Computed values

| Compound | Space group | System | Functional | Remark | Result |
|---|---|---|---|---|---|
| CoRu$_4$Ta$_2$Ti$_3$ | P4mm, tetragonal | - | r2SCAN+SOC | - | D(E) averaged from about 0.4 eV below to about 0.4 eV above E$_F$ 0.860 states/eV per atom |
| Al$_9$Mg$_5$ | R-3m, rhombohedral | neutral Mg-on-Al antisite defect (MgAl) (site 1 of 3), 56 atoms/cell | HSE | - | D(E) averaged from about 0.4 eV below to about 0.4 eV above E$_F$ 0.363 states/eV per atom |
| Ta$_4$N$_5$ | I4/m, tetragonal | - | r²SCAN | - | D(E) averaged from about 0.4 eV below to about 0.4 eV above E$_F$ 0.176 states/eV per atom |
| CrCa$_2$PO$_7$ | Cm, monoclinic | - | GGA-PBEsol | - | D(E) averaged from about 0.4 eV below to about 0.4 eV above E$_F$ 0.232 states/eV per atom; spin polarisation near the Fermi level 98.01 %; largest on-site spin moment 0.760 μB |
| WC-type MoN | P-6m2 | Sb substituting for Mo, 12.5% Sb | GGA-PBEsol | - | D(E) averaged from about 0.4 eV below to about 0.4 eV above E$_F$ 0.508 states/eV per atom |
| Ta4CoP | P4/mcc | neutral H interstitial, 24-atom cell | GGA-PBEsol | - | D(E) averaged from about 0.4 eV below to about 0.4 eV above E$_F$ 0.702 states/eV per atom |
| Co12NiPd3 | P-6m2 | - | HSE | doubtful: the cells may be in different spin or electronic states, so their differences needn't come from the stated change | D(E) averaged from about 0.4 eV below to about 0.4 eV above E$_F$ 0.396 states/eV per atom; spin polarisation near the Fermi level -43.39 %; largest on-site spin moment 2.035 μB |
| Zn$_5$CuIr$_2$ | I4/mmm, tetragonal | substitutional Ag on the Zn site (AgZn) (next to 2 Cu, 4 Ir and 6 Zn), 1/20 substitution | HSE | - | D(E) averaged from about 0.4 eV below to about 0.4 eV above E$_F$ 0.262 states/eV per atom |
| Fe5Co3 | Im-3m | - | LDA | - | D(E) averaged from about 0.4 eV below to about 0.4 eV above E$_F$ 0.861 states/eV per atom; spin polarisation near the Fermi level -36.43 %; largest on-site spin moment 2.601 μB; MCA energy (positive for easy-axis anisotropy) 0.000 meV/atom; uniaxial magnetocrystalline anisotropy constant K$_u$ (positive for easy axis) 0.000 MJ/m³; M$_{orb}$ for the most magnetic atomic species 0.057 μB |
| TaWN | P31m | C substituting for N (site 2 of 2), 1 in 9 | LDA | - | D(E) averaged from about 0.4 eV below to about 0.4 eV above E$_F$ 0.498 states/eV per atom |
| MgScAu | P-62m | Ag substituting for Au (next to 3 Mg and 6 Sc), 1 in 9 | HISS | - | D(E) averaged from about 0.4 eV below to about 0.4 eV above E$_F$ 0.625 states/eV per atom |
| Pd2CuSn | P4/mmm | In substituting for Sn, 1 in 8 | HISS | - | D(E) averaged from about 0.4 eV below to about 0.4 eV above E$_F$ 0.341 states/eV per atom |
| Nb$_3$Si$_2$ | P4/mbm, tetragonal | - | optB86b-vdW | - | D(E) averaged from about 0.4 eV below to about 0.4 eV above E$_F$ 0.598 states/eV per atom |
| Ni7Zn | Fm-3m | Pt substituting for Ni (next to 12 Ni), 1 in 28 | BEEF-vdW | - | D(E) averaged from about 0.4 eV below to about 0.4 eV above E$_F$ 1.289 states/eV per atom; spin polarisation near the Fermi level -52.39 %; largest on-site spin moment 0.559 μB |
| ε-tantalum mononitride | P-62m, hexagonal | substitutional Cr on the Ta site (CrTa) (6-fold site), 5.56% Cr doping | r²SCAN | doubtful: the cells may differ in a second way, such as a distortion that only some of them made, so their differences needn't come from the stated change | D(E) averaged from about 0.4 eV below to about 0.4 eV above E$_F$ 0.132 states/eV per atom; spin polarisation near the Fermi level 33.34 %; total magnetic moment per cell 2.225 μB; largest on-site spin moment 2.297 μB |
| Au$_3$Yb$_7$ | P6$_3$mc, hexagonal | - | GGA-PBEsol | doubtful: the average over energy may be far from the value at the Fermi level itself, and can even change the other way | D(E) averaged from about 0.4 eV below to about 0.4 eV above E$_F$ 6.555 states/eV per atom |
| Hf5Zr3N2 | C2/c | - | mBEEF | - | D(E) averaged from about 0.4 eV below to about 0.4 eV above E$_F$ 0.854 states/eV per atom |
| Ag3Al5 | P3m1 | - | SCAN+rVV10 | - | D(E) averaged from about 0.4 eV below to about 0.4 eV above E$_F$ 0.349 states/eV per atom |
| Ta3NbIr8 | P1 | - | LDA | - | D(E) averaged from about 0.4 eV below to about 0.4 eV above E$_F$ 0.654 states/eV per atom |
| Ni3Ag6InSb | Cm | - | HSEsol | - | D(E) averaged from about 0.4 eV below to about 0.4 eV above E$_F$ 0.304 states/eV per atom |
| Ga$_3$Zr$_5$ | P6$_3$/mcm, hexagonal | substitutional Hf on the Zr site (HfZr) (8-fold site), 1/20 substitution | r2SCAN-L | - | D(E) averaged from about 0.4 eV below to about 0.4 eV above E$_F$ 0.920 states/eV per atom |
| ScPtGe | Pnma | - | r2SCAN+SOC | - | D(E) averaged from about 0.4 eV below to about 0.4 eV above E$_F$ 0.379 states/eV per atom |
| Zn$_5$PdSc$_2$ | P2$_1$/m, monoclinic | neutral Pd-site vacancy (VPd), 32 atoms/cell | HSE | - | D(E) averaged from about 0.4 eV below to about 0.4 eV above E$_F$ 0.346 states/eV per atom |
| cubic perovskite strontium ferrate(IV) | - | neutral Fe-site vacancy (VFe), 35 atoms/cell | GGA-PBEsol | - | D(E) averaged from about 0.4 eV below to about 0.4 eV above E$_F$ 0.213 states/eV per atom; spin polarisation near the Fermi level -17.37 %; total magnetic moment per cell 19.96 μB; largest on-site spin moment 2.379 μB |
| SnNbS$_2$Se$_2$ | P-3m1, trigonal | substitutional Sb on the Sn site (SbSn), 1/4 substitution | HSE06+D3(BJ) | - | D(E) averaged from about 0.4 eV below to about 0.4 eV above E$_F$ 0.307 states/eV per atom |
| Pt$_2$ZrMg | Cmcm, orthorhombic | - | HSE | - | D(E) averaged from about 0.4 eV below to about 0.4 eV above E$_F$ 0.461 states/eV per atom |
| Ir$_2$WNb | Pmmm, orthorhombic | neutral Ir-on-W antisite defect (IrW), 32 atoms/cell | GGA-PBEsol | - | D(E) averaged from about 0.4 eV below to about 0.4 eV above E$_F$ 0.678 states/eV per atom |
| Zn$_3$Ni$_2$Ge | Fd-3m, cubic | - | HSE | - | D(E) averaged from about 0.4 eV below to about 0.4 eV above E$_F$ 0.256 states/eV per atom |
| Al$_3$AuY$_3$Si$_2$ | P31m, trigonal | neutral Au-on-Y antisite defect (AuY), 54 atoms/cell | GGA-PBEsol | - | D(E) averaged from about 0.4 eV below to about 0.4 eV above E$_F$ 0.452 states/eV per atom |
| ZnPtBa | P6$_3$/mmc, hexagonal | substitutional Al on the Zn site (AlZn), 1/12 substitution | r2SCAN+SOC | - | D(E) averaged from about 0.4 eV below to about 0.4 eV above E$_F$ 0.450 states/eV per atom |
| Y$_2$SiS | I4$_1$/amd, tetragonal | neutral S interstitial (S$_\text{i}$), 32 atoms/cell | LDA | - | D(E) averaged from about 0.4 eV below to about 0.4 eV above E$_F$ 0.262 states/eV per atom |
| Al$_4$Ni$_2$MoNb | P-4m2, tetragonal | neutral Ni-on-Al antisite defect (NiAl) (next to 4 Al, 4 Nb and 4 Ni), 32 atoms/cell | HISS | - | D(E) averaged from about 0.4 eV below to about 0.4 eV above E$_F$ 0.529 states/eV per atom |